{"formula": "indium(III) phosphide (InP)", "experimental value": "shear modulus 34 GPa, Young's modulus 89 GPa, C11 101.1 GPa (zincblende, 300 K), C12 56.1 GPa (298 K), C44 46 GPa (single crystal, 298 K), Poisson's ratio 0.36", "xc": "PET-OMAD-S+D3(BJ) (machine-learned potential)", "isotropic shear modulus μ (Hill approximation) [GPa]": 31.23, "E_Hill [GPa]": 81.72, "second-order elastic constant C11 [GPa]": 97.00, "second-order elastic constant C12 [GPa]": 58.08, "second-order elastic constant C44 [GPa]": 42.89, "Poisson's ratio from the Hill-averaged bulk and shear moduli": 0.308}
{"formula": "2H-SiGe", "xc": "PET-MAD-S 1.6 (machine-learned potential)", "isotropic shear modulus μ (Hill approximation) [GPa]": 49.00, "E_Hill [GPa]": 122.1, "total energy with respect to the P3m1 structure [meV per atom]": 10.81}
{"formula": "SiPSe3", "sg": "P21/c", "xc": "PET-OMAD-S (machine-learned potential)", "isotropic shear modulus μ (Hill approximation) [GPa]": 12.02, "E_Hill [GPa]": 29.91, "Poisson's ratio from the Hill-averaged bulk and shear moduli": 0.244, "polycrystalline longitudinal elastic wave velocity vl [km/s]": 2.911, "S-wave velocity of the polycrystalline material [km/s]": 1.694, "θD^el [K]": 195.4}
{"formula": "CuPt-ordered In2PAs", "sg": "R3m", "xc": "DFT-LDA", "isotropic shear modulus μ (Hill approximation) [GPa]": 30.54, "E_Hill [GPa]": 79.05, "second-order elastic constant C11 [GPa]": 111.4, "second-order elastic constant C12 [GPa]": 44.17, "second-order elastic constant C13 [GPa]": 36.51, "second-order elastic constant C33 [GPa]": 118.7}
{"formula": "silver copper nitride (Ag3Cu3N2)", "sg": "P-4m2", "xc": "PET-OMat-S (machine-learned potential)", "isotropic shear modulus μ (Hill approximation) [GPa]": 23.30, "E_Hill [GPa]": 64.25, "second-order elastic constant C11 [GPa]": 185.6, "second-order elastic constant C12 [GPa]": 43.08, "second-order elastic constant C13 [GPa]": 43.32, "second-order elastic constant C33 [GPa]": 164.7}
{"formula": "akimotoite (magnesium metasilicate)", "sg": "R-3", "experimental value": "shear modulus 132 GPa (ilmenite structure, 298 K, isotropic average), C11 472 GPa (ilmenite, single crystal), C12 168 GPa (ilmenite structure, 298 K), C13 70 GPa (ilmenite structure, 298 K), C33 382 GPa (ilmenite, single crystal); MgSiO3 (phase not stated): Young's modulus 90 GPa (ceramic)", "xc": "PET-MAD-S 1.6+D3(BJ) (machine-learned potential)", "isotropic shear modulus μ (Hill approximation) [GPa]": 137.9, "E_Hill [GPa]": 338.7, "second-order elastic constant C11 [GPa]": 460.0, "second-order elastic constant C12 [GPa]": 141.2, "second-order elastic constant C13 [GPa]": 74.38, "second-order elastic constant C33 [GPa]": 384.6}
{"formula": "Cu2In2SeS3", "sg": "C2", "xc": "PET-MAD-S 1.6 (machine-learned potential)", "isotropic shear modulus μ (Hill approximation) [GPa]": 23.29, "E_Hill [GPa]": 62.57, "Poisson's ratio from the Hill-averaged bulk and shear moduli": 0.343, "polycrystalline longitudinal elastic wave velocity vl [km/s]": 4.410, "S-wave velocity of the polycrystalline material [km/s]": 2.154, "θD^el [K]": 257.1}
{"formula": "tungsten mononitride (WN)", "sg": "P63/mmc", "experimental value": "WN (phase not stated): Young's modulus 390 GPa (single crystal)", "xc": "PET-OMat-S (machine-learned potential)", "isotropic shear modulus μ (Hill approximation) [GPa]": 205.5, "E_Hill [GPa]": 519.4, "second-order elastic constant C11 [GPa]": 636.7, "second-order elastic constant C12 [GPa]": 261.7, "second-order elastic constant C13 [GPa]": 201.7, "second-order elastic constant C33 [GPa]": 693.0}